First-principles data

Calculations on an isolated Cu adatom on Cu(110) with r²SCAN+rVV10 (remark: this method missed its lab check on barriers) yield a minimum activation energy for surface diffusion by hopping of 0.313 eV, an activation energy for adatom hopping in the second easiest direction of 1.347 eV and a surface exchange barrier of 0.377 eV.
With RPBE, we obtain for an isolated Re adatom on Re(0001) (remark: the same calculation in r2SCAN+rVV10 missed its lab check on barriers) a minimum activation energy for surface diffusion by hopping of 0.490 eV.
Calculations on a single H adatom on Mo(110) with r²SCAN+rVV10 (remark: this method missed its lab check on barriers) yield a minimum activation energy for surface diffusion by hopping of 0.102 eV and an activation energy for adatom hopping in the second easiest direction of 0.190 eV.
With r²SCAN+rVV10, we obtain for an adsorbed Al monomer on TiN(111) with a full NH overlayer that continues the N sublattice (remark: this method missed its lab check on barriers; an idealized termination) a minimum activation energy for surface diffusion by hopping of 0.732 eV.
With r²SCAN+rVV10, we obtain for an isolated Cu adatom on the single-layer W0.75Cu0.25/W(110) surface alloy (remark: not checked against measurements; the added element's arrangement is assumed) a minimum activation energy for surface diffusion by hopping of 0.472 eV and a surface exchange barrier of 0.835 eV.
With RPBE, we obtain for the Cu monomer on Ru(0001) with a quarter of the first-layer atoms replaced by Bi (remark: not checked against measurements; the clean slab's structure differs between functionals; the added element's arrangement is assumed) a minimum activation energy for surface diffusion by hopping of 0.541 eV and a surface exchange barrier of 0.632 eV.
Calculations on Mo/Ta(110) (single adatom, 1.5% biaxial compression) with r²SCAN+rVV10 (remark: not checked against measurements) yield a minimum activation energy for surface diffusion by hopping of 0.573 eV.
With HSE06//r²SCAN+rVV10, we obtain for a single N adatom on monolayer MoS₂ (remark: the same calculation in r2SCAN+rVV10 missed its lab check on barriers; the adatom is metastable, as it's lower once it enters or rearranges the surface) a minimum activation energy for surface diffusion by hopping of 1.226 eV.